At the HSE06 level, tantalum on the indium site (TaIn) in ordered In₀.₇₅Al₀.₂₅As (P-43m) (alloy with ordered site occupancies) shows a distance from the Ta atom to its nearest neighbour, As (charge +1) of 2.53 Å and a displacement of the Ta atom from the lattice site (charge +1) of 0.01 Å.